## Ca3NiMnO6 (R-3c, rhombohedral), ion: O, by: vacancy
the learned potential PET-OMat (on structures that it relaxed and DFT didn't) results
MLIP energy barrier for oxygen migration via the vacancy mechanism: 1.17 eV
O vacancy migration barrier for 3D diffusion (machine-learning potential): 1.25 eV